Computed values

Ba4TiIr3O12 (R-3m, no. 166) by r²SCAN → Ti-site V_zz 1.22 ×10²¹ V/m², asymmetry parameter η of the Ti EFG tensor 0.00, magnitude of C_Q(Ti) 7.28 MHz, frequency of the uppermost Ti NQR line 1.56 MHz
TlCuHfSe3 (Cmcm, no. 63) by r²SCAN → Tl-site V_zz -4.08 ×10²¹ V/m², asymmetry parameter η of the Tl EFG tensor 0.13, Cu-site V_zz 0.77 ×10²¹ V/m², asymmetry parameter η of the Cu EFG tensor 0.44, magnitude of C_Q(Cu) 4.11 MHz, frequency of the uppermost Cu NQR line 2.12 MHz
SrCaAg (C2/m) by r²SCAN → Sr-site V_zz -1.37 ×10²¹ V/m², asymmetry parameter η of the Sr EFG tensor 0.96, magnitude of C_Q(Sr) 10.1 MHz, frequency of the uppermost Sr NQR line 1.55 MHz, Ca-site V_zz 0.84 ×10²¹ V/m², asymmetry parameter η of the Ca EFG tensor 0.27
AgZn14Ga (Amm2) by r²SCAN → Ag-site V_zz 6.99 ×10²¹ V/m², asymmetry parameter η of the Ag EFG tensor 0.14, Ga-site V_zz 10.2 ×10²¹ V/m², asymmetry parameter η of the Ga EFG tensor 0.20, magnitude of C_Q(Ga) 42.1 MHz, frequency of the uppermost Ga NQR line 21.2 MHz